Simulation summary

crystal & space group & method & remark & result \\
\hline
tetragonal VPd2NiGe2 & P-4m2 & PBEsol & doubtful: the cell is unstable against strain in DFT & elastic constant C11 150.8 GPa; elastic constant C12 180.3 GPa; elastic constant C13 150.1 GPa; elastic constant C33 239.3 GPa; elastic constant C44 18.17 GPa \\
inverse perovskite Sr3GeO & Pnma & rMS-RPBEl & doubtful: it includes the strain energy of another functional's geometry & energy of formation -1.33 eV per atom \\